C6H6 adsorbed on CsCl-type RuSi(110) with Ru/Si termination
functional: rev-vdW-DF2
remark: this method missed its lab check on binding energies
harmonic free energy of adsorption at 10 Pa (200 °C): 0.51 eV
harmonic free energy of adsorption at 10 Pa (300 °C): 0.76 eV
harmonic free energy of adsorption at 10 Pa (400 °C): 1.01 eV

CO2 adsorbed on the Si-terminated (10-11) surface of hexagonal MoSi2
functional: rev-vdW-DF2
remark: this method missed its lab check on binding energies
harmonic free energy of adsorption at 10 Pa (200 °C): 0.60 eV
harmonic free energy of adsorption at 10 Pa (300 °C): 0.86 eV
harmonic free energy of adsorption at 10 Pa (400 °C): 1.11 eV

adsorbed NH3 on Si–Ti-terminated C54-TiSi2(131) (lattice constants ordered a < b < c)
functional: rev-vdW-DF2
remark: this method missed its lab check on binding energies
harmonic free energy of adsorption at 10 Pa (200 °C): -0.36 eV
harmonic free energy of adsorption at 10 Pa (300 °C): -0.16 eV
harmonic free energy of adsorption at 10 Pa (400 °C): 0.05 eV

adsorbed cyclic C(CH2CH3)CH2CH2CH2CH on the CoAl(110) surface exposing both Al and Co
functional: r²SCAN+rVV10//rev-vdW-DF2
remark: the same calculation in rev-vdW-DF2 missed its lab check on binding energies; the slab's lower magnetic state isn't used
harmonic free energy of adsorption at 10 Pa (200 °C): 0.02 eV
harmonic free energy of adsorption at 10 Pa (300 °C): 0.31 eV
harmonic free energy of adsorption at 10 Pa (400 °C): 0.59 eV

MoO2(acac)2 adsorbed on Mo(111), acac: acetylacetonate
functional: r²SCAN+rVV10//rev-vdW-DF2
remark: the same calculation in rev-vdW-DF2 missed its lab check on binding energies; some starts fell apart, so it may be short-lived
harmonic free energy of adsorption at 10 Pa (200 °C): -6.08 eV
harmonic free energy of adsorption at 10 Pa (300 °C): -5.70 eV
harmonic free energy of adsorption at 10 Pa (400 °C): -5.32 eV

adsorbed CuO on Cu(111)
functional: rev-vdW-DF2
remark: this method missed its lab check on binding energies
harmonic free energy of adsorption at 10 Pa (200 °C): -2.77 eV
harmonic free energy of adsorption at 10 Pa (300 °C): -2.52 eV
harmonic free energy of adsorption at 10 Pa (400 °C): -2.27 eV

adsorbed SiHCl3 on Ni(111)
functional: r²SCAN+rVV10//rev-vdW-DF2
remark: the same calculation in rev-vdW-DF2 missed its lab check on binding energies; some starts fell apart, so it may be short-lived
harmonic free energy of adsorption at 10 Pa (200 °C): 0.64 eV
harmonic free energy of adsorption at 10 Pa (300 °C): 0.87 eV
harmonic free energy of adsorption at 10 Pa (400 °C): 1.10 eV

I2 adsorbed on the Si-terminated CoSi2(111) surface
functional: RPBE//rev-vdW-DF2
remark: the same calculation in rev-vdW-DF2 missed its lab check on binding energies; some starts fell apart, so it may be short-lived
harmonic free energy of adsorption at 10 Pa (200 °C): 0.61 eV
harmonic free energy of adsorption at 10 Pa (300 °C): 0.84 eV
harmonic free energy of adsorption at 10 Pa (400 °C): 1.07 eV

RuO3 adsorbed on the Al-terminated RuAl(100) surface
functional: RPBE//rev-vdW-DF2
remark: the same calculation in rev-vdW-DF2 missed its lab check on binding energies
harmonic free energy of adsorption at 10 Pa (200 °C): -3.85 eV
harmonic free energy of adsorption at 10 Pa (300 °C): -3.56 eV
harmonic free energy of adsorption at 10 Pa (400 °C): -3.27 eV

adsorbed C2H2 on Co/Si-terminated CoSi(100)
functional: rev-vdW-DF2
remark: this method missed its lab check on binding energies
harmonic free energy of adsorption at 10 Pa (200 °C): -0.78 eV
harmonic free energy of adsorption at 10 Pa (300 °C): -0.51 eV
harmonic free energy of adsorption at 10 Pa (400 °C): -0.25 eV

MoOBr2 adsorbed on the Si-terminated Mo3Si(110) surface
functional: r²SCAN+rVV10//rev-vdW-DF2
remark: the same calculation in rev-vdW-DF2 missed its lab check on binding energies
harmonic free energy of adsorption at 10 Pa (200 °C): -2.61 eV
harmonic free energy of adsorption at 10 Pa (300 °C): -2.31 eV
harmonic free energy of adsorption at 10 Pa (400 °C): -2.01 eV

adsorbed AlClF2 on Al/Ir-terminated IrAl(110)
functional: rev-vdW-DF2
remark: this method missed its lab check on binding energies
harmonic free energy of adsorption at 10 Pa (200 °C): -0.86 eV
harmonic free energy of adsorption at 10 Pa (300 °C): -0.59 eV
harmonic free energy of adsorption at 10 Pa (400 °C): -0.32 eV